Simulation summary

monoclinic NbTaNa<sub>6</sub>O<sub>16</sub> (C2) by PBE -> ρ<sub>calc</sub> 3.535 g cm⁻³, average nearest-neighbour interatomic distance 1.775 Å, lattice constant a 10.20 Å, lattice constant b 6.231 Å, cell parameter along the c axis 10.20 Å, angle β between the conventional lattice vectors a and c 104.7 °
cubic TiNbSnSrO<sub>6</sub> (F-43m), under biaxial strain of -1.5% in the (001) plane by PBE -> ρ<sub>calc</sub> 5.840 g cm⁻³, average nearest-neighbour interatomic distance 2.139 Å, distance from tin to the closest atom in its first coordination shell 2.790 Å, longest Sn–neighbour distance in the first coordination sphere 2.826 Å, (001) out-of-plane strain 1.043 %
rhombohedral P<sub>5</sub>Cl<sub>2</sub> (R-3m) by PBE+D3(BJ) -> ρ<sub>calc</sub> 2.977 g cm⁻³, average nearest-neighbour interatomic distance 2.431 Å, lattice constant a 3.312 Å, cell parameter along the c axis 39.78 Å, ⟨d⟩ from the Cl site to its 3 NNs 2.667 Å
hexagonal AlPt<sub>3</sub>Na (P6/mmm) by r2SCAN -> ρ<sub>calc</sub> 12.33 g cm⁻³, average nearest-neighbour interatomic distance 2.604 Å, lattice constant a 5.459 Å, cell parameter along the c axis 6.627 Å, ⟨d⟩ from the Al site to its 6 NNs 2.477 Å
antifluorite PbMg<sub>2</sub>, uniaxially strained by -1.5% along [001] by PBEsol -> ρ<sub>calc</sub> 5.367 g cm⁻³, average nearest-neighbour interatomic distance 2.951 Å, distance from magnesium to the closest atom in its first coordination shell 2.951 Å, longest Mg–neighbour distance in the first coordination sphere 2.951 Å, ⟨ε<sub>⊥</sub>⟩ 0.458 % [experiment: unstrained PbMg2 (antifluorite, Fm-3m): density 5.1 g/cm³]
trigonal GaAlAs<sub>2</sub> (P3m1) by PBEsol -> ρ<sub>calc</sub> 4.485 g cm⁻³, average nearest-neighbour interatomic distance 2.454 Å, lattice constant a 4.000 Å, cell parameter along the c axis 6.587 Å, ⟨d⟩ from the As site to its 4 NNs 2.457 Å
trigonal ZnCdO<sub>2</sub> (P3m1) by PBEsol -> ρ<sub>calc</sub> 6.310 g cm⁻³, average nearest-neighbour interatomic distance 2.013 Å, lattice constant a 3.370 Å, cell parameter along the c axis 5.614 Å, minimum pair distance r<sub>min</sub> around Cd sites 2.152 Å
trigonal GeSi<sub>3</sub>O<sub>8</sub> (P312), ordering with P312 symmetry, 50% of pairs unlike by PBEsol -> ρ<sub>calc</sub> 2.430 g cm⁻³, average nearest-neighbour interatomic distance 1.626 Å, lattice constant a 5.067 Å, cell parameter along the c axis 17.51 Å
monoclinic Ti<sub>3</sub>VSi<sub>3</sub>Ge (Pm) by PBEsol -> ρ<sub>calc</sub> 5.058 g cm⁻³, average nearest-neighbour interatomic distance 2.472 Å, lattice constant a 4.944 Å, lattice constant b 3.639 Å, cell parameter along the c axis 6.413 Å, angle β between the conventional lattice vectors a and c 90.73 °
rhombohedral HgCl<sub>2</sub> (R-3m) by rev-vdW-DF2 -> ρ<sub>calc</sub> 5.809 g cm⁻³, average nearest-neighbour interatomic distance 2.708 Å, lattice constant a 3.936 Å, cell parameter along the c axis 17.36 Å, ⟨d⟩ from the Hg site to its 6 NNs 2.708 Å [experiment: HgCl2 (Pnma): density 5.44 g/cm³]
hexagonal Co<sub>10</sub>MnCa (P6/mmm) by PBE -> ρ<sub>calc</sub> 7.132 g cm⁻³, average nearest-neighbour interatomic distance 2.472 Å, lattice constant a 4.799 Å, cell parameter along the c axis 7.989 Å, ⟨d⟩ from the Mn site to its 18 NNs 2.993 Å
trigonal Al<sub>7</sub>Ni<sub>3</sub>MoW (P312) by PBE -> ρ<sub>calc</sub> 6.325 g cm⁻³, average nearest-neighbour interatomic distance 2.640 Å, lattice constant a 4.789 Å, cell parameter along the c axis 8.524 Å, ⟨d⟩ from the Ni site to its 12 NNs 2.708 Å